DFT results

HSE06 ΔSCF on r²SCAN geometries predicts that a Zn atom (neighbours O at 1.97, 2.05, 2.12 and 2.15 Å; H at 1.70 Å; nearest metal Ga at 2.87 Å; 1.7 Å from the defect) at interstitial H (charge -1; as H on metal; nearest metals Zn at 1.7 Å, Ga at 1.9 Å, In at 3.0 Å, In at 3.3 Å and Zn at 3.4 Å) in InGaZnO4 in the amorphous phase (remark: not checked against measurements; a learned potential made the glass; usually not the lowest form at this charge; without the cell's charged background, about 0.2 eV higher per unit of positive charge) has a core-level Zn 2p binding-energy shift (relative to its element's mean in the defect-free film) of -0.39 eV.